crystal; symmetry; system; functional; remark; result
Mo(110)/a-Al₂O₃/Mo(110) stack with 6.2 extra O atoms per nm²; -; "O atom (bonded to 3 Al at 1.76 to 1.87 Å; 2.7 Å from the defect's centre; 3.7 Å into the amorphous Al2O3 from the electrode's outer plane) at an O vacancy (1.2 Å outside the electrode's outer plane) in a stack"; LAK ΔSCF on r2SCAN geometries; "atoms' shifts narrowly missed their lab check; one small model of the interface; the stack has a lower, rebuilt form"; O 1s core-level shift relative to the same atom in the defect-free structure 0.01 eV
gas-phase dissociative ionization e⁻ + GeMe3I → GeMe2I⁺ + CH3 + 2 e⁻; -; -; ωB97M-V//ωB97X-D3(BJ); not checked against measurements; E_th (thermochemical, 0 K) 10.10 eV
ordered inverse spinel Zn₂SnO₄; P4₁22, tetragonal; hydrogen incorporated on the oxygen sublattice, 8d lattice site, coordination shell of 3 zinc and 1 tin atoms, mean distance 2.04 Å, assuming pure elemental reservoirs; HSE06; not checked against measurements; "E_form (E_F at midgap) 2.44 eV; equilibrium charge state for a mid-gap Fermi level 1 e; formation energy E_f of the defect with charge +1 for a Fermi level at the top of the valence band 0.77 eV"
gas-phase dissociation Pt(MeCp)Me → Pt(MeCp) + CH3; -; -; ωB97M-V//ωB97X-D3(BJ); "not checked against measurements; a ground state's spin is unsure"; BDE at 0 K 2.90 eV
P-doped silica glass (PSG, atomic P/Si = 1/8, Si₃₂P₄O₇₄ supercell); -; reaction P-O + HCl → P-Cl + H-O of one molecule with one P-O bond, for cleavage of one typical 1.57 Å bond between the P under attack (bound to 4 O) and the departing O (bound to 1 P and 1 Si, bond angle 134°); transition-state theory on r2SCAN+rVV10; "not checked against measurements; the glass is a bond-switching model; may be several orders of magnitude too high; rough, as the saddle's unstable mode wasn't resolved; no tunnelling or back reaction"; "log10(k/s⁻¹) at 25 °C, with the molecule already next to the bond -32.8; lg r at 25 °C (reaction frequency r per bond in s⁻¹, gas uptake equilibrated at 1 bar) -33.2"
heavily doped Ge (Fd-3m) with Sb substituting for 1.56% of the host atoms (6.8×10²⁰ cm⁻³); -; periodic dopants in the neutral charge state, undoped r2SCAN lattice vectors, spin-orbit effects omitted, bottom of the conduction band taken at L; TASK on r2SCAN geometries; "the same calculation in HSE06 missed its lab check; the sampled k-points may miss some valleys"; "absorption-edge upshift ΔE (undoped host + jellium, same electron concentration n) 0.530 eV; optical effective mass for the same electron doping modelled by a uniform neutralising background instead of dopants 0.166 mₑ; unscreened plasma frequency of the undoped host with the same number of electrons in a jellium background 2.38 eV"
gaseous MoO2Cl(NEt2); -; name: chloro(diethylamido)dioxomolybdenum; PBE0-D3(BJ)//ωB97X-D3(BJ); "not checked against measurements; the ion is at best metastable"; adiabatic ionization potential 8.70 eV
gas-phase dissociative electron attachment e⁻ + Htriaz → triaz + H⁻; -; parent molecule: 1,3-diisopropyltriazene, triaz: the neutral radical of the 1,3-diisopropyltriazenido ligand; ωB97M-V//ωB97X-D3(BJ); not checked against measurements; E_th (thermochemical, 0 K) 3.16 eV